Simulation summary

Compound  Symmetry  System  Method  Remark  Result
the gas-phase dissociative electron attachment e⁻ + OsO2 → OsO + O⁻  -  -  CCSD(T)//ωB97X-D3(BJ)  not checked against measurements; some of this molecule's thresholds have a large triples correction; a ground state's spin is unsure; lacks the spin-orbit correction  0 K thermochemical limit for the reaction 5.09 eV
alpha-quartz silicon(IV) oxide  -  pair made of substitutional fluorine on the oxygen site and substitutional carbon on the silicon site, charge +1, atom: F with 1 Si at 1.60 Å, part of the defect  r2SCAN ΔSCF  such values missed their lab check, which had only other elements  F 1s XPS chemical shift vs. F on the O site (q = +1) -2.79 eV; initial-state term of ΔE_B(F 1s) (reference: F on the O site, defect charge +1) -3.01 eV; final-state relaxation contribution to the F 1s BE shift (reference: F on the O sublattice at charge +1) 0.22 eV
Si2N2O  Cmc21  O on N's site next to a vacancy of Si, charge 0, spin 1/2, about C1 symmetry, nucleus: O with 2 Si at 1.62 to 1.64 Å, 3.56 Å from the atom with the most spin  PBEsol on HSE06 geometries  -  ¹⁷O isotropic hyperfine coupling constant -19.1 MHz; oxygen-17 anisotropic hyperfine constant b, defined by A∥ = a + 2b -3.36 MHz; electric quadrupole interaction constant eQV_zz/h of O-17 -5.41 MHz; ∫(ρ↑ − ρ↓) dV over the atom's Voronoi cell 0.021 electrons
clean RuAl(110) surface after uptake of 1.0 Cl atoms/nm²  -  1.00 nm² cell  r2SCAN+rVV10  r2SCAN+rVV10's magnetism here may be an artefact  n_bb,broken per simulation cell 0.0
CdSe (cadmium(II) selenide)  P6_3mc  1/3[2-1-10](0001) slip, in the shuffle set  HSE06 on r2SCAN geometries  not checked against measurements  unstable stacking energy, atoms relaxed only perpendicular to the fault plane 541 mJ/m²
Zr(NEtMe)4 adsorbed on amorphous Si3N4 with 4.3 NH2 and 4.3 NH per nm²  -  coverage 0.43 per nm², intact  r2SCAN+rVV10  one small patch, and a learned potential made the glass; the surface is metastable, as it has a lower form; a bond of the surface opens  shortest bond from adsorbate Zr to surface N 2.44 Å; shortest bond from adsorbate N to surface Si 1.81 Å; largest change in Zr-N bond length on adsorption 0.289 Å; largest change in C-N bond length on adsorption 0.046 Å; largest change in C-H bond length on adsorption -0.011 Å
reaction of [Ba(H2O)9]²⁺ with C2H3O2⁻ in water to give [Ba(C2H3O2)(H2O)7]⁺ and 2 H2O  -  ligand, in any protonation state: acetate  r2SCAN-D4/SMD//B3LYP-D4 with 12 explicit outer waters  the same calculation in ωB97M-V/SMD missed its lab check; the method's mean absolute error on like measurements is 1.9 log units  decadic logarithm of the complexation constant at 25 °C 0.2
clean Cu(111) vs. amorphous TiO2 with 4.1 OH/nm²  -  initial uptake of HfCl4 after the inhibitor pyridine (100 Pa; a layer with a one-molecule gap in each cell wherever it stays), precursor at 10 Pa  transition-state theory on r2SCAN+rVV10 (no better than guessing on published processes)  this method missed its lab check on sticking probabilities; first steps on ideal surfaces, not a film's selectivity; one patch of a glass that a learned potential made; the limits are for a further step that takes 1 s or no time; this approach missed its lab check on selectivity; uptake on Cu(111) is rough; uptake on TiO2 may be too high  log10 uptake-rate ratio, Cu(111) over TiO2, at 150 °C (lower bound) -7.9; log10 uptake-rate ratio, Cu(111) over TiO2, at 250 °C (lower bound) -9.4; log10 uptake-rate ratio, Cu(111) over TiO2, at 350 °C (lower bound) -7.2; upper bound on log10 of the uptake-rate ratio, Cu(111) to TiO2, at 150 °C 0.0; upper bound on log10 of the uptake-rate ratio, Cu(111) to TiO2, at 250 °C 0.0; upper bound on log10 of the uptake-rate ratio, Cu(111) to TiO2, at 350 °C 0.0
gas-phase dissociative electron attachment e⁻ + Rh(acac)2 → Rh(acac) + acac⁻  -  acac: acetylacetonato  r2SCAN-D4//ωB97X-D3(BJ)  not checked against measurements; a ground state's spin is unsure  0 K thermochemical limit for the reaction 1.53 eV
Ga2O3 in the amorphous state  -  O atom (neighbours Ga at 1.83 Å (which has 4 O), Ga at 1.92 Å (3 O), Ga at 2.04 Å (5 O), Ga at 2.29 Å (6 O); 2.67 Å from the defect) at an O vacancy (charge +1; the missing O was bonded to 3 Ga; nearest metals Ga at 1.9 Å, Ga at 2.4 Å, Ga at 3.0 Å, Ga at 3.2 Å and Ga at 3.7 Å)  r2SCAN  not checked against measurements; a learned potential made the glass; this form is never the stable one in HSE06  ¹⁷O isotropic hyperfine coupling constant -72.8 MHz; ¹⁷O HFC tensor principal value of least magnitude -59.7 MHz; oxygen-17 principal hyperfine parameter A of intermediate magnitude -59.9 MHz; largest-magnitude principal value of the ¹⁷O hyperfine tensor -98.9 MHz
180° domain wall on the (10-10) plane in wurtzite Al0.500Zn0.250Ti0.250N  -  the zigzag inversion boundary IDB*, one random arrangement of 216 sites  HSE06 on r2SCAN+rVV10 geometries  not checked against measurements  domain wall energy per unit area 172 mJ/m²; mean barrier for sideways motion of the flat domain wall by one step 305 mJ/m²
H interstitial near the o-Hf0.5Zr0.5O2(100)/a-SiO2 interface  -  2.7 Å into the amorphous SiO2 from interface 2, bonded to 1 O at charge +1, bonded to 1 Si + 1 Zr at charge -1  TASK  one site in one model; a metastable level in HSE06; its depth differs with its charge; the same calculation in HSE06 missed its lab check  E_t − E_V (0/-1, o-Hf0.5Zr0.5O2) 2.05 eV
2×1-reconstructed clean Si(001)  -  reaction GeH4(g) → GeH3* + H* (dissociative adsorption; GeH3 goes to the Ge atom and H to the Si atom) at the two atoms of one dimer (bare Si and bare Ge), 2.36 nm² cell  RPBE//r2SCAN+rVV10  not checked against measurements  E_ads before reaction (negative = bound) 0.06 eV; reaction energy from separated reactants to product -1.43 eV
NiCl2 surface with (10-14) orientation  -  reaction Ni* + Cl* + Hhfac(g) → Ni(hfac)* + HCl(g) at a top Ni atom (originally bonded to 5 Cl), 1.44 nm² cell  r2SCAN+rVV10  not checked against measurements  reaction energy of the ligand's uptake 0.32 eV
MgO(100)-supported Ag_6 cluster (bare support)  -  lowest flat-lying form  r2SCAN+rVV10  -  r_min(Ag-Ag) within the cluster 2.67 Å; shortest distance to a surface O atom 2.53 Å; total Bader charge of the cluster -0.31 e; Hirshfeld net spin population N↑ − N↓ of the cluster 0.0 μ_B; energy to detach the cluster from the support with its shape held frozen (positive if bound) 2.40 eV
monoclinic zirconium(IV) oxide  P2_1/c  substitutional germanium on the zirconium site, charge +1, spin 1/2, about C1 symmetry, nucleus: Zr with 7 O at 2.02 to 2.29 Å, 2.14 Å from the atom with the most spin  HSE06  the isotropic part is numerically unsure by about 3 MHz; the isotropic part lacks core polarization  a_iso(⁹¹Zr) 12.5 MHz